Computed values

HSE run on Br6CsLiTc in P312, #149 finished: theoretical least direct gap = 2.90 eV
HSE run on C12H23BrO3 in P-1, #2 finished: theoretical least direct gap = 5.70 eV, theoretical band gap with spin-orbit coupling = 5.70 eV
HSE run on Ba2ScGaSe5 in Cmc21 finished: theoretical least direct gap = 2.06 eV, theoretical band gap with spin-orbit coupling = 1.94 eV, theoretical least direct gap with spin-orbit coupling = 1.94 eV
HSE run on ClRe3Se4 in P-1, #2 finished: theoretical least direct gap = 1.91 eV, theoretical band gap with spin-orbit coupling = 1.61 eV, theoretical least direct gap with spin-orbit coupling = 1.81 eV [experiment: optical gap = 1.48 eV (indirect, exfoliated multilayer flakes)]
HSE run on C12H11Cl2HgNOS in P-1, #2 finished: theoretical least direct gap = 3.69 eV, theoretical band gap with spin-orbit coupling = 3.63 eV, theoretical least direct gap with spin-orbit coupling = 3.69 eV
HSE run on HfSTe in P3m1, #156 finished: theoretical least direct gap = 1.19 eV, theoretical band gap with spin-orbit coupling = 0.00 eV
HSE run on Cs3Pb2S6U in C2/m, #12 finished: theoretical least direct gap = 2.27 eV
HSE run on Ge2Se5Tl2 in C2/c, #15 finished: theoretical least direct gap = 2.25 eV, theoretical band gap with spin-orbit coupling = 2.04 eV, theoretical least direct gap with spin-orbit coupling = 2.16 eV [experiment: Ge2Se5Tl2 (monoclinic): band gap = 2.0 eV]